Simulation summary

Crystal  Space group  System  Theory  Result
tetragonal Ti4Zn  I4/mmm, no. 139  (100) plane strained biaxially by -2.4%  HSE06  frequency of the lowest Γ-point optical mode (negative values denote imaginary frequencies) 154.9 cm^-1
trigonal NaCaLaH6  P3, no. 143  -  r2SCAN  atomic volume 12.7 A^3/atom